- AgAlKFrCl₆ in #216: PET-MAD-S 1.6 (machine-learned potential) lowest optical phonon at the zone centre (negative if imaginary) 29.99 cm⁻¹
- Al₄Ga₂N₃P₃ in #156: PET-MAD-S 1.6 (machine-learned potential) lowest optical phonon at the zone centre (negative if imaginary) 64.76 cm⁻¹
- Pd₂ScSb in #225: MACE-MPA-0 (machine-learned potential) lowest optical phonon at the zone centre (negative if imaginary) 86.64 cm⁻¹
- Pb₂GeSe₄ in #11: PET-OMAD-S (machine-learned potential) lowest optical phonon at the zone centre (negative if imaginary) -53.42 cm⁻¹
- C₁₀H₁₄O₄Pt in #2, at 6 GPa: rVV10 lowest optical phonon at the zone centre (negative if imaginary) 66.82 cm⁻¹
- SnAg₂SbS₄ in #10: PET-OMat-S (machine-learned potential) lowest optical phonon at the zone centre (negative if imaginary) 50.00 cm⁻¹
- AlNi₂PtSc₄ in #166: MACE-MPA-0 (machine-learned potential) lowest optical phonon at the zone centre (negative if imaginary) 34.71 cm⁻¹
- CS₁₄ in #166, at 1.5 GPa: r²SCAN+D3(BJ) lowest optical phonon at the zone centre (negative if imaginary) 36.26 cm⁻¹
- C₃H₅Cl₅NNb in #33: r²SCAN+D3(BJ) lowest optical phonon at the zone centre (negative if imaginary) 19.98 cm⁻¹
- InRhIrTi in #119: PET-MAD-S 1.6 (machine-learned potential) lowest optical phonon at the zone centre (negative if imaginary) 124.6 cm⁻¹
- W6PtCu in P4/mmm: EAM (force field) lowest optical phonon at the zone centre (negative if imaginary) 74.12 cm⁻¹
- LiMgP in #129: PET-OMat-S (machine-learned potential) lowest optical phonon at the zone centre (negative if imaginary) 160.3 cm⁻¹
- TiTaCo2Al4 in Pmm2: PET-OMat-S (machine-learned potential) lowest optical phonon at the zone centre (negative if imaginary) 70.48 cm⁻¹
- Ti2Nb2FeAl7 in Imm2: PET-OMat-S (machine-learned potential) lowest optical phonon at the zone centre (negative if imaginary) 105.5 cm⁻¹
- Ni3AgCu2In2 in R3m: MACE-MPA-0 (machine-learned potential) lowest optical phonon at the zone centre (negative if imaginary) 59.11 cm⁻¹
- Sn₄TiZr₄Sc in #83: DFT-PBEsol lowest optical phonon at the zone centre (negative if imaginary) 80.58 cm⁻¹